Calculated properties

DFT-r2SCAN predicts that P at the As position in Au2RbAsS4 (I222) (1 out of 4) has a calculated widest DOS gap near the Fermi level EF of 1.494 eV and a calculated HOMO-LUMO energy gap ΔEHL of 1.494 eV.
DFT-HSE06 gives a (010)-oriented surface of Ni2Co2Ru3 (Cm) (5.1 Å slab) a calculated electronic band gap of 0.00 eV.
DFT-PBEsol predicts that a neutral In interstitial in Ba3In4Ge2 (C2/m) (27-atom cell) has a max. displacement of host atoms of 0.642 angstrom.
DFT-HSE06 gives the (010) surface of Pd3Sb2 (Ibam) (21.7 Å film) (remark: doubtful: it includes the strain energy of another functional's geometry) a surface energy per unit area of 0.58 J/m².
r2SCAN+SOC predicts that Zr substituting for Ti in TiRuAl5 (P4/mmm) (1 in 4) has a substitution energy E_sub of -0.51 eV.
vdW-DF2 gives Cl at the S position (next to 3 Ti) in PtTiS4 (P-3m1) (1 out of 16) an electronic DOS in a window of about ±0.4 eV centered on the Fermi energy of 0.346 states/eV per atom.
DFT-HSE06 predicts that CuRb2F5 (P4/mmm) has a calculated widest DOS gap near the Fermi level EF of 3.791 eV, a calculated HOMO-LUMO energy gap ΔEHL of 3.585 eV and a largest on-site spin moment of 1.277 μB.
PET-OMat-S (machine-learned potential) gives the (010) surface of Al5As2Sb3 (Cm) (6.3 Å film) a surface energy per unit area of 0.59 J/m².
DFT-PBEsol predicts that the (001) surface of Nb2RhAu2 (Immm) (14.3 Å film) has a surface energy per unit area of 1.87 J/m².
DFT-HSE06 gives Cd at the Mg position (next to 4 Ir, 4 Li and 6 Mg) in IrMgLi2 (P-43m) (1 out of 8) a substitution energy E_sub of 0.49 eV.
DFT (LDA) predicts that a (110)-oriented surface of CuAu2Ti (P4/mmm) (8.4 Å slab) (remark: doubtful: it includes the strain energy of another functional's geometry) has a surface energy per unit area of 1.68 J/m².
TM predicts that infinite-layer CuSrO2 (P4/mmm) has an electronic DOS in a window of about ±0.4 eV centered on the Fermi energy of 0.187 states/eV per atom.
DFT-PBEsol gives a (001)-oriented surface of CuRhCa3 (Pmmn) (12.9 Å slab) a workfunction of 3.31 eV.
DFT-HSE06 gives a (101)-oriented surface of Zn2GeTe4 (I-42m) (16.0 Å slab) a nearest-neighbor distance averaged over all atoms of 2.596 angstrom, a slab thickness d between the centres of the outermost atoms of 15.11 angstrom and a min. internuclear distance of 2.543 angstrom.
N12 gives Ga at the Sn position in Sn3NiPd2La3 (P31m) (1 out of 9) (remark: doubtful: it includes the strain energy of another functional's geometry) a substitution energy E_sub of 0.44 eV.
TPSS predicts that Hf at the Sc position in ordered Sc0.25In0.5Al0.25N (Amm2) (1 out of 4) (remark: doubtful: it includes the strain energy of another functional's geometry) has a substitution energy E_sub of 0.28 eV.
DFT-r2SCAN predicts that a (100)-oriented surface of Pt3Fe (I4/mmm) (3.9 Å slab) has a net spin moment of 1.17 Bohr magnetons per atom.
r2SCAN+SOC gives alpha-CdP2 a calculated widest DOS gap near the Fermi level EF of 1.616 eV and a calculated HOMO-LUMO energy gap ΔEHL of 1.616 eV. Experiment gives CdP2 (phase not stated) a band gap of 1.93 eV (approximate).
r2SCANh gives SnAl2CdO6 (R3) a calculated widest DOS gap near the Fermi level EF of 3.783 eV and a calculated HOMO-LUMO energy gap ΔEHL of 3.783 eV.
DFT-HSE06 predicts that ordered Na0.5Li0.5VS2 (P-3m1) has a calculated electronic band gap of 0.87 eV.
PET-OMat-S (machine-learned potential) predicts that Zn at the Ni position in AgNiCo2 (P4/mmm) (1 out of 8) has a substitution energy E_sub of -0.32 eV.
DFT-r2SCAN gives Cl at the S position in Zn2BeSTe2 (P63mc) (1 out of 8) an a-axis length of 4.078 angstrom, a c-axis length of 19.89 angstrom, a mean dopant–nearest-neighbour distance of 2.098 angstrom and a change in cell volume per atom of 1.406 %.
DFT-HSE06 gives HgPdTl2Cl6 (C2/m) a formation energy of -0.87 eV per atom.
DFT-HSE06 gives a (100)-oriented surface of Cu5Ag (Cmmm) (10.9 Å slab) a calculated electronic band gap of 0.00 eV.
DFT (LDA) gives a nanosheet of Bi3Sb3S2Te7 (P1) (2-layer) (remark: doubtful) an electron affinity of 4.50 eV.
PET-MAD-S 1.6 (machine-learned potential) predicts that a (100)-oriented surface of K2HOBr (P21/m) (12.6 Å slab) has a surface energy per unit area of 0.22 J/m².
HSEsol+SOC predicts that LaRhP (I41md) has an electronic DOS in a window of about ±0.2 eV centered on the Fermi energy of 0.408 states/eV per atom.
HSE12s gives IrB2 (Pmmn) an electronic DOS in a window of about ±0.2 eV centered on the Fermi energy of 0.232 states/eV per atom.
DFT-r2SCAN predicts that a (101)-oriented surface of Ti5GeSb2 (I4/mcm) (9.2 Å slab) has a surface energy per unit area of 1.53 J/m².
vdW-DF-C09 gives Sn5Pd2La4 (C2/m) an electronic DOS in a window of about ±0.4 eV centered on the Fermi energy of 0.531 states/eV per atom.
optB86b-vdW gives CaGeP2O8 (C2/c) a calculated widest DOS gap near the Fermi level EF of 4.525 eV and a calculated HOMO-LUMO energy gap ΔEHL of 4.525 eV.
DFT-HSE06 predicts that a (11-20)-oriented surface of ordered LiMg0.5Zn0.5N (R3m) (8.7 Å slab) has a calculated lowest direct bandgap of 1.950 eV.